{"formula": "HfNbSe3Te", "sg": "P3m1", "xc": "r²SCAN+rVV10", "formation energy [eV atom⁻¹]": -1.1}
{"formula": "SZr3", "sg": "P6322", "xc": "PBEsol", "average volume per atom [Å³ per atom]": 21}
{"formula": "C2Cl4N3P", "sg": "Cmcm", "case": "at 0.5 GPa", "xc": "LDA", "directionally averaged hole effective mass (harmonic mean) [m₀]": 1.401}
{"formula": "Ga2GeIn2S6Sn", "sg": "Amm2", "xc": "HSE06", "formation energy [eV atom⁻¹]": -0.3}
{"formula": "GeO8Rb2Se2", "sg": "R-3m", "xc": "PBEsol", "directionally averaged hole effective mass (harmonic mean) [m₀]": 2.313, "polycrystalline shear modulus in the Voigt-Reuss-Hill approximation [GPa]": 21.74, "modulus of elasticity (Hill average) [GPa]": 56.03, "elastic stiffness constant C11 [GPa]": 76.40, "elastic stiffness constant C12 [GPa]": 30.18}
{"formula": "Br2CsI4Rb", "sg": "R-3m", "xc": "MS0", "average electron effective mass [m₀]": 0.94}
{"formula": "C2CoPu", "sg": "Amm2", "case": "+2.25% isotropic strain within the (001) plane", "xc": "PBEsol+SOC", "density of electronic states g(E) within roughly 0.2 eV on either side of the Fermi level [states/eV per atom]": 1.454, "largest local spin magnetic moment μ_spin [μB]": 4.328, "max. abs. orbital moment on a single atom [μB]": 2.538}
{"formula": "Fe2B (diiron boride)", "sg": "I4/mcm", "case": "-2.4% isotropic strain within the (001) plane", "xc": "r²SCAN+rVV10", "remark": "doubtful", "strain energy [meV atom⁻¹]": 15.51, "average in-plane stress (tensile positive) [GPa]": -12.21}
{"formula": "AsCsP2Zn4", "sg": "P4/mmm", "xc": "PBEsol", "bulk modulus K [GPa]": 41}
{"formula": "CoCuTiW", "sg": "Pm", "xc": "r²SCAN+rVV10", "calculated bandgap energy [eV]": 0.0}
{"formula": "Al2Ru", "sg": "I4/mmm", "case": "under uniaxial strain of +2% in the [110] direction", "xc": "TASK", "spectral reflectance at 589 nm [%]": 39.97, "RI at 589 nm": 4.318, "imaginary part of the refractive index at 589 nm": 0.700, "RI at 193 nm": 2.219, "imaginary part of the refractive index at 193 nm": 2.486}
{"formula": "S5TeTiW2", "sg": "Cm", "xc": "rev-vdW-DF2", "average volume per atom [Å³ per atom]": 20}
{"formula": "Co3Cu3Sb2", "sg": "Amm2", "xc": "PET-OMat-S (machine-learned potential)", "formation energy [eV atom⁻¹]": 0.1}
{"formula": "C4H10", "sg": "P21/c", "xc": "rVV10", "calculated bandgap energy [eV]": 6.9}
{"formula": "AlPt3", "sg": "Pm-3m", "case": "-1.6% isotropic strain within the (110) plane", "xc": "HSE06", "density of electronic states g(E) within roughly 0.2 eV on either side of the Fermi level [states/eV per atom]": 0.475, "mean magnitude of the group velocity on the Fermi surface [10⁵ m/s]": 5.443, "strain energy [meV atom⁻¹]": 9.682, "average in-plane stress (tensile positive) [GPa]": -6.876}
{"formula": "PdPtSi", "sg": "Amm2", "case": "under uniaxial strain of +3% in the [100] direction", "xc": "PET-OMat-S (machine-learned potential)", "average volume per atom [Å³ per atom]": 15}
{"formula": "Fe6Co", "sg": "R-3m", "case": "at 1.5 GPa", "xc": "LDA", "density of electronic states g(E) within roughly 0.2 eV on either side of the Fermi level [states/eV per atom]": 1.025, "spin polarization near EF [%]": 24.93, "largest local spin magnetic moment μ_spin [μB]": 2.309}
{"formula": "ordered NiSe1.5S0.5", "sg": "C2/m", "case": "ordering with C2/m symmetry, 29% of pairs unlike", "xc": "LDA", "remark": "doubtful: it includes the strain energy of another functional's geometry", "ΔE relative to the C2/m ordered structure (42% unlike pairs) [meV atom⁻¹]": -1.512}
{"formula": "Mn2Ir3Zn", "sg": "P4/mmm", "xc": "vdW-DF-cx", "remark": "not the ground state; doubtful: it includes the strain energy of another functional's geometry", "formation energy [eV atom⁻¹]": -0.2}
{"formula": "Hf3Ir2Nb3Ru4", "sg": "P4/mmm", "xc": "r2SCAN", "average volume per atom [Å³ per atom]": 16}
{"formula": "PdSeSnTe3", "sg": "P3m1", "case": "ε_biax = +1.5% in the (0001) plane, all other strains zero", "xc": "PBEsol", "density of electronic states g(E) within roughly 0.2 eV on either side of the Fermi level [states/eV per atom]": 0.457, "strain energy [meV atom⁻¹]": 5.033, "average in-plane stress (tensile positive) [GPa]": 2.043}
{"formula": "Ba3MgFe2O9", "sg": "P-3m1", "xc": "TASK", "largest local spin magnetic moment μ_spin [μB]": 2.779}
{"formula": "Sr2BiI", "sg": "P4/mmm", "case": "on the lattice of Ca2BiI", "xc": "WC", "density of electronic states g(E) within roughly 0.2 eV on either side of the Fermi level [states/eV per atom]": 0.125, "polycrystalline shear modulus in the Voigt-Reuss-Hill approximation [GPa]": 19.73, "modulus of elasticity (Hill average) [GPa]": 52.60, "elastic stiffness constant C11 [GPa]": 70.58, "elastic stiffness constant C12 [GPa]": 61.27, "elastic stiffness constant C13 [GPa]": 11.34}
{"formula": "Co3NiPt3Sn", "sg": "Amm2", "xc": "SevenNet-l3i5 (machine-learned potential)", "bulk modulus K [GPa]": 206}
{"formula": "Ge4Pb7Sn", "sg": "P3m1", "xc": "r2SCAN", "ρ [g/cm³]": 9.002, "average nearest-neighbor distance [Å]": 2.921, "lattice parameter a [Å]": 3.455, "c-axis lattice parameter [Å]": 33.18, "average distance from the Pb site to its 4 nearest neighbors [Å]": 3.332}
{"formula": "Co2Cu3W3", "sg": "P-62m", "case": "in the Ti3Co2Cu3 lattice", "xc": "BLYP", "remark": "doubtful: the average over energy may be far from the value at the Fermi level itself, and can even change the other way", "density of electronic states g(E) within roughly 0.2 eV on either side of the Fermi level [states/eV per atom]": 0.865}
{"formula": "Co4FePd4", "sg": "C2/m", "xc": "PET-OMat-S (machine-learned potential)", "polycrystalline shear modulus in the Voigt-Reuss-Hill approximation [GPa]": 68.74, "modulus of elasticity (Hill average) [GPa]": 177.8, "ν_VRH": 0.293, "isotropic aggregate VP [km s⁻¹]": 4.836, "transverse elastic wave velocity in the polycrystal [km s⁻¹]": 2.617, "ΘD (elastic) [K]": 368.0}
{"formula": "AlAsSiS", "sg": "P3m1", "xc": "r²SCAN+D3(BJ)", "average electron effective mass [m₀]": 0.52}
{"formula": "Ge4SeTe3", "sg": "Cm", "case": "+1.8% shear strain between [010] and [001]", "xc": "PBEsol", "strain energy [meV atom⁻¹]": 1.496, "stress in shear [GPa]": 1.070}
{"formula": "C2Ge5Si8Sn", "sg": "Fmm2", "xc": "r2SCAN", "calculated bandgap energy [eV]": 0.0}
{"formula": "Y4Co2Sn5", "sg": "C2/m", "xc": "PBEsol", "lowest optical-branch frequency at the BZ center (negative for an imaginary mode) [cm⁻¹]": 60.57}
{"formula": "AuCrPPt4", "sg": "P4/mmm", "xc": "r2SCAN", "average volume per atom [Å³ per atom]": 15}